| Formula | Case | Theory | Remark | ²⁹Si a_iso [MHz] | A_dip(²⁹Si) (A∥ = A_iso + 2A_dip) [MHz] |
|---|---|---|---|---|---|
| 4H-silicon carbide | complex of carbon-site phosphorus and silicon-site scandium, 4H polytype, charge +1, spin 1/2, on the quasi-cubic site of C and the quasi-cubic site of Si, about Cs symmetry, nucleus: Si with 4 C at 1.87 to 1.89 Å, 4.48 Å from the atom with the most spin, mean of 2 alike | r²SCAN on HSE06 geometries | the isotropic part lacks core polarization | -6.27 | -2.46 |